First-principles data

oxygen vacancy in amorphous InGaZnO4 (cooling rate 3 K/ps), sample #5, 168 atoms | DD-PBE0 + transition-state theory with r2SCAN prefactors (remark: a learned potential made the glass; not checked against measurements) | activation energy for defect diffusion (charge +2, 100–400 °C): 1.67 eV | lg(D0 / cm² s⁻¹), charge state +2, Arrhenius fit over 100–400 °C: -1.0
interstitial H in amorphous In-Zn oxide (In:Zn = 1:3), 153-atom sample no. 1 | DD-PBE0 + transition-state theory with r2SCAN prefactors (remark: a learned potential made the glass; the activation energy is too high, to judge by measurements) | activation energy for defect diffusion (charge +1, 100–400 °C): 1.13 eV | lg(D0 / cm² s⁻¹), charge state +1, Arrhenius fit over 100–400 °C: -1.4
H interstitial in amorphous In-Ga-Zn-O (In:Ga:Zn = 3:2:1), sample #1, 174 atoms | HSE06 (relaxed in HSE06) + transition-state theory with r2SCAN prefactors (remark: a learned potential made the glass; the activation energy is too high, to judge by measurements) | activation energy for defect diffusion (charge +1, 100–400 °C): 1.26 eV | lg(D0 / cm² s⁻¹), charge state +1, Arrhenius fit over 100–400 °C: -1.1
V_O in a-In-Ga-Zn-O (In:Ga:Zn = 2:1:2), sample #7, 161 atoms | HSE06 + transition-state theory with r2SCAN prefactors (remark: a learned potential made the glass; not checked against measurements; the highest saddle's energy is only estimated) | activation energy for defect diffusion (charge +2, 100–400 °C): 1.35 eV | lg(D0 / cm² s⁻¹), charge state +2, Arrhenius fit over 100–400 °C: -0.8
H interstitial in amorphous In-Ga-Zn-O (In:Ga:Zn = 3:1:1), sample #3, 168 atoms | HISS + transition-state theory with r2SCAN prefactors (remark: a learned potential made the glass; the activation energy is too high, to judge by measurements; corrected for the glass's own relaxation) | activation energy for defect diffusion (charge +1, 100–400 °C): 1.43 eV | lg(D0 / cm² s⁻¹), charge state +1, Arrhenius fit over 100–400 °C: -0.5
H interstitial in amorphous In-Ga-Zn-O (In:Ga:Zn = 5:1:6), sample #2, 162 atoms | r2SCAN + transition-state theory (remark: a learned potential made the glass; the activation energy is too high, to judge by measurements) | activation energy for defect diffusion (charge +1, 100–400 °C): 0.95 eV | lg(D0 / cm² s⁻¹), charge state +1, Arrhenius fit over 100–400 °C: -2.0
oxygen vacancy (V_O) in amorphous gallium zinc oxide with Ga:Zn = 1:5, sample #1, 150 atoms | DD-PBE0 + transition-state theory with r2SCAN prefactors (remark: a learned potential made the glass; not checked against measurements) | activation energy for defect diffusion (charge +2, 100–400 °C): 1.44 eV | lg(D0 / cm² s⁻¹), charge state +2, Arrhenius fit over 100–400 °C: -1.6
oxygen vacancy (V_O) in amorphous indium zinc oxide with In:Zn = 5:1, sample #7, 174 atoms | HSE06 + transition-state theory with r2SCAN prefactors (remark: a learned potential made the glass; not checked against measurements; the highest saddle's energy is only estimated; corrected for the glass's own relaxation) | activation energy for defect diffusion (charge +2, 100–400 °C): 0.93 eV | lg(D0 / cm² s⁻¹), charge state +2, Arrhenius fit over 100–400 °C: -1.2
amorphous indium gallium oxide (In:Ga = 2:1 in atomic ratio) with interstitial hydrogen, sample #6, 180 atoms | HSE06 (relaxed in HSE06) + transition-state theory with r2SCAN prefactors (remark: a learned potential made the glass; the activation energy is too high, to judge by measurements) | activation energy for defect diffusion (charge +1, 100–400 °C): 1.41 eV | lg(D0 / cm² s⁻¹), charge state +1, Arrhenius fit over 100–400 °C: -1.1